At the HSE06 on r²SCAN geometries level, an O vacancy holding one H (charge 0; as H on metal; the missing O was bonded to 3 Ga; nearest metals Ga at 1.8 Å, Ga at 2.0 Å, Ga at 2.2 Å, Ga at 3.2 Å and Ga at 3.3 Å) in amorphous Ga2O3 (remark: not checked against measurements; a learned potential made the glass; this form is never the stable one in HSE06) shows a standard deviation of the whole ESR pattern from In, Ga and H hyperfine splittings of 189.7 mT, a standard deviation of the whole ESR pattern from In, Ga and H hyperfine splittings (without the nucleus that adds most) of 18.3 mT and a participation ratio of the spin (as a share of a cell of about 180 atoms) of 0.018.
According to r²SCAN+rVV10, Ru(EtCp)2 adsorbed on bare Rh(111) (coverage 1.01 per nm², intact) (remark: partly dissociated, with a bond stretched by over 18%) has a deformation energy of the surface of 0.47 eV, a deformation energy of the adsorbate of 5.47 eV, an interaction energy of the deformed adsorbate and surface of -8.05 eV and a nonlocal dispersion term of the adsorption energy of -1.47 eV.
At the LAK on r²SCAN geometries level, an O atom (bonded to 1 In, 1 Ga and 1 Zn; 2.78 Å from the defect) at interstitial H (charge -1; as a hydroxyl; nearest metals Zn at 2.3 Å, Ga at 2.3 Å, Zn at 2.6 Å, Zn at 2.7 Å and In at 2.7 Å) in amorphous mixed oxide of indium, gallium and zinc in the atomic proportions 4:2:3 (remark: such values missed their lab check; a learned potential made the glass; metals trap two of the electrons, and in HSE06 such forms are almost never as stable as charge +1) shows a quadrupole coupling C_Q of ¹⁷O of 4.48 MHz.
According to r²SCAN-D4//ωB97X-D3(BJ), the process e⁻ + MgBr(OH) → MgBr + OH⁻ (dissociative attachment, gas phase) (remark: not checked against measurements) has a thermochemical threshold energy at 0 K of 2.81 eV.
At the detailed balance with unit sticking on rev-vdW-DF2 level, the HCl/Ru(0001) adsorption system (remark: this method missed its lab check on binding energies; some starts fell apart, so it may be short-lived) shows a log10 of the desorption rate constant in s⁻¹ (200 °C) of 10.6, a log10 of the desorption rate constant in s⁻¹ (300 °C) of 11.1 and a log10 of the desorption rate constant in s⁻¹ (400 °C) of 11.4.
At the transition-state theory on HSE06-D3(BJ)//r²SCAN+rVV10 level, the reaction O-[C4H12NSi]* + HfCp(OMe)3 → O-Hf(C5H5)(OMe)2* + [C4H12NSi]OMe (HfCp(OMe)3 = (cyclopentadienyl)trimethoxohafnium) at a full inhibitor layer of bis(dimethylamino)dimethylsilane (bound by SiMe2(NMe2)2 + H* → SiC4H12N* + C2H7N; 1.7 per nm²) on OH-terminated amorphous HfO2 (6.7 OH nm⁻²) (1.19 nm² cell, gas at 10 Pa) (remark: not checked against measurements; no saddle was found; one patch of a glass that a learned potential made; the products lie above the transition state; with estimated vibrations) shows a log10 of the reaction probability per collision (250 °C) of -11.3.
At the BEEF-vdW on rescaled rev-vdW-DF2 geometries level, C in place of one Ir atom 2.2 Å below the Ir(111) surface (C relaxes off the site) (remark: the same calculation in rev-vdW-DF2 missed its lab check on pure metals) shows a substitution energy (C taken from gaseous CH4 minus 2 H2, Ir returned to solid Ir) of 3.55 eV and a segregation energy (from the like site 4.4 Å deep, negative if this site is favored) of -0.97 eV.
According to PBEsol ΔSCF on r²SCAN+rVV10 geometries, a surface N atom (bonded to 3 Si, and to Hf of the adsorbate; 1.5 Å below the adsorbate-free surface's top heavy atom) beside intact adsorbed HfCl4 on amorphous Si3N4 with NH2 and NH surface densities of 4.3 and 4.3 nm⁻², respectively (coverage 0.86 per nm²) (remark: its lab check passed, but had no case like this; one small patch, and a learned potential made the glass; the surface is metastable, as it has a lower form) has a core-level N 1s binding energy (from the vacuum level of the adsorbate-free surface, calibrated to one measured line) of 402.10 eV and a core-level N 1s binding-energy shift (relative to the substrate's own line) of 0.93 eV.
According to HISS, a C dangling bond (backed by three Si) near the interface of nitrided SiO2 on 4H-SiC(11-20) (0.8 Å into the 4H-SiC from interface 2) (remark: one site in one model; the same calculation in HSE06 failed its lab check) has an effective correlation energy U (charge 0) of 2.49 eV.
According to r²SCAN-D4//ωB97X-D3(BJ), the gas-phase silylation Ru(EtCp)(dmpd) + SiH4 → Ru(EtCp)(SiH3) + Hdmpd (Hdmpd: 2,4-dimethyl-1,3-pentadiene, dmpd: 2,4-dimethylpentadienyl) (remark: not checked against measurements; the saddle lies below the separated products) has an activation enthalpy at 298 K (from separated reactants, singlet path) of 21.0 kJ/mol.
According to GGA-PBEsol, cubic Mo (space group Im-3m) (in shear on (001) along [100], other stresses relaxed) (remark: not checked against measurements) has an engineering shear strain at the peak stress of 24.5 %.
According to RPBE on rescaled r²SCAN geometries (VASP), Si on Sc's site at the antiphase boundary on (111) in cubic Al3 Sc1 (space group Pm-3m) (with a shift of 1/2[1-10]) (remark: not checked against measurements; the reference site may not be converged) has a segregation energy (on the site nearest the fault plane, negative if bound) of -0.844 eV.